With DD-PBE0 on HSE06 geometries, we obtain for a defect pair of interstitial fluorine and a phosphorus-on-nitrogen substitution in gallium nitride (charge 0, spin 1/2, about Cs symmetry, nucleus: Ga with 3 N at 1.94 Å and 1 P at 2.25 Å, 2.25 Å from the atom with the most spin, mean of 2 alike) (remark: this charge is never the stable one) a ⁶⁹Ga quadrupole coupling constant of 9.48 MHz and an atomic spin population (Voronoi partitioning) of 0.006 electrons.